DFT results

stack of MoSe2, MoSe2 and WSe2 (bottom to top) in AbA BcB AbA stacking, sites lettered from the bottom, anions in capitals, strained to a common lattice | HSE06 on r2SCAN+rVV10 geometries (remark: not checked against measurements) | calculated band gap 1.6 eV
layered hexagonal GaN doped with 8.33 cat% Gd, held flat, stress-free, one quasi-random Ga44Gd4N48 cell | HSE06 on r2SCAN+rVV10 geometries (remark: this method missed its lab check; 4f levels left out) | calculated band gap (counting any defect levels) 2.5 eV
(Zn, Nb) co-doped layered hexagonal GaN with 25% Zn and 12.5% Nb on the cation sites, layers held flat, stress-free, one quasi-random Ga30Zn12Nb6N48 cell | r²SCAN (remark: the same calculation in HSE06 missed its lab check) | calculated band gap (counting any defect levels) 1.3 eV
t-ZrO2:Gd (P42/nmc) with 12.5% Gd on the cation sublattice and 3.12% charge-compensating V_O on the O sublattice, clamped to the polar phase's (001) plane at -2% biaxial strain, in its own lowest orientation, one quasi-random Zr28Gd4O62 cell | r²SCAN (remark: not checked against measurements; the tetragonal cell is distorted, and is tetragonal only on average; 4f levels left out) | calculated band gap (counting any defect levels) 4.4 eV
Zr-substituted perovskite SrTiO3 (1 Zr on Ti sites per 4 formula units), (001) film at +1% biaxial strain, space group P1 | DD-PBE0 on r2SCAN+rVV10 geometries (remark: not checked against measurements; for one orientation of the dopants) | calculated band gap 4.2 eV
wurtzite ZnO (space group P63mc) | r2SCAN+rVV10//rev-vdW-DF2 (remark: has imaginary modes; on a k-mesh that can miss the band edges) | calculated band gap 1.2 eV [expt.: band gap 3.44 eV]
polar orthorhombic Hf0.5Zr0.5O2 with both Ge substitution (6.25% of cation sites) and uncompensated O-site vacancies (1.56% of O sites), stress-free, one quasi-random Hf15Zr15Ge2O63 cell, uniform polarization reversal with the polar and spacer layers swapping roles | HSE06 on r2SCAN+rVV10 geometries (remark: another path to the same state is lower) | calculated band gap (at the transition state) 3.7 eV
anatase TiO2 supercell of 16 formula units with 1 Al and 1 V substituting for Ti, lowest arrangement found, stress-free, space group P1 | r2SCAN+rVV10 (remark: not checked against measurements) | calculated band gap 2.1 eV
180° domain wall parallel to (11-20) in GaN (wurtzite, P6_3mc), the armchair inversion boundary, at +5% biaxial strain across the polar axis | HSE06 on r2SCAN+rVV10 geometries (remark: not checked against measurements; small changes of the gap are unreliable) | calculated band gap (of a single domain, on the supercell's k-mesh) 2.5 eV | calculated band gap (with the walls, on the supercell's k-mesh) 2.5 eV | valence band edge relative to a single domain's 0.03 eV | conduction band edge relative to a single domain's 0.00 eV
Al0.67Sc0.33N (wurtzite), Si content 12.5% of cation sites, compensating cation vacancies 4.17% of cation sites, stress-free, one quasi-random Al24Sc16Si6N48 cell, uniform polarization reversal through the layered hexagonal structure | HSE06 on r2SCAN+rVV10 geometries | calculated band gap (at the transition state) 3.0 eV
rutile cell of 8 TiO2 formula units in which 1 Be and 2 Ta occupy Ti sites, lowest arrangement found, stress-free, space group Cm | GGA-PBEsol (remark: not checked against measurements; the rutile cell is partly reconstructed) | calculated band gap 2.4 eV
t-phase (P42/nmc) ZrO2 with Y dopants on 6.25% of cation sites and both compensating (1.56%) and uncompensated (3.12%) vacancies on the O sublattice, stress-free, one quasi-random Zr30Y2O61 cell | HSE06 on r2SCAN+rVV10 geometries (remark: not checked against measurements) | calculated band gap (counting any defect levels) 2.0 eV
monoclinic (P21/c) ZrO2 with Y on 12.5% of the cation sites and compensating vacancies on 3.12% of the O sites, with the dopants clustered on neighbouring sites, stress-free, Zr28Y4O62 cell | HSE06 (remark: not checked against measurements) | calculated band gap (counting any defect levels) 5.2 eV
Mn-substituted m-phase Hf0.5Zr0.5O2 (P21/c) with a Mn cation fraction of 3.12% and a compensating O-vacancy fraction of 1.56%, stress-free, one quasi-random Zr16Hf15MnO63 cell | GGA-PBEsol (remark: not checked against measurements) | calculated band gap (counting any defect levels) 1.6 eV
7-layer WSe2 slab with the stacking sequence AbA-BcB-CaC-AbA-BcB-CaC-AbA, sites lettered from the bottom, anions in capitals | rev-vdW-DF2 with spin-orbit coupling (remark: not checked against measurements) | calculated band gap 0.7 eV
polar Pca2₁ ZrO2 containing Ba on 3.12% of cation sites together with compensating O-site vacancies on 1.56% of O sites, (111) film at -3% biaxial strain, one quasi-random Zr31BaO63 cell | HSE06 on r2SCAN+rVV10 geometries (remark: not checked against measurements) | calculated band gap (counting any defect levels) 5.2 eV
Al,Ta-codoped polar orthorhombic ZrO2 (Pca2₁) with 6.25% Al and 6.25% Ta on the cation sites, stress-free, one quasi-random Zr28Al2Ta2O64 cell, lowest unconstrained path found for polarization reversal in 32 formula units | HSE06 on r2SCAN+rVV10 geometries (remark: the saddle is unconfirmed) | calculated band gap (at the transition state) 5.5 eV
wurtzite AlN, (0001) film at +3% biaxial strain | LDA (remark: the same calculation in HSE06 missed its lab check) | calculated band gap 3.8 eV
t-Hf0.5Zr0.5O2:Y (P42/nmc) with 6.25% Y on the cation sublattice and 1.56% charge-compensating V_O on the O sublattice, clamped to the polar phase's (001) plane at -1% biaxial strain, in its own lowest orientation, one quasi-random Hf15Zr15Y2O63 cell | HSE06 on r2SCAN+rVV10 geometries (remark: not checked against measurements) | calculated band gap (counting any defect levels) 5.8 eV
Ce:Hf0.5Zr0.5O2 in the antipolar Pbca phase, 6.25 cation% Ce, clamped to the polar phase's (001) plane at 0% biaxial strain, in its own lowest orientation, one quasi-random Hf15Zr15Ce2O64 cell | r2SCAN+rVV10 (remark: not checked against measurements) | calculated band gap (counting any defect levels) 2.5 eV
B1-phase AlN with Zn occupying 4.17% and Ta occupying 2.08% of cation sites, stress-free, one quasi-random Al45Zn2TaN48 cell | LDA (remark: the same calculation in HSE06 missed its lab check) | calculated band gap (counting any defect levels) 1.9 eV
periodic (110) heterostructure of rutile-structured TiO2 and GeO2, 2 and 2 cation planes in turn, stress-free, space group Pmma | DD-PBE0 on r2SCAN+rVV10 geometries (remark: not checked against measurements) | calculated band gap 3.2 eV
antipolar Pbca phase of Hf0.5Zr0.5O2 with B substituted on 6.25% of the cation sites and 1.56% of the O sites vacant for charge compensation, stress-free, one quasi-random Hf15Zr15B2O63 cell | HSE06 on r2SCAN+rVV10 geometries (remark: not checked against measurements) | calculated band gap (counting any defect levels) 5.3 eV
180° DW on (010) in o-ZrO2 (Pca21), with the tetragonal pattern reversed and the polar layers shifted by half a cell, strained across the polar axis by 0% along a and -3% along b | HSE06 on r2SCAN+rVV10 geometries (remark: not checked against measurements) | calculated band gap (of a single domain, on the supercell's k-mesh) 5.5 eV | calculated band gap (with the walls, on the supercell's k-mesh) 5.3 eV | valence band edge relative to a single domain's 0.13 eV | conduction band edge relative to a single domain's -0.03 eV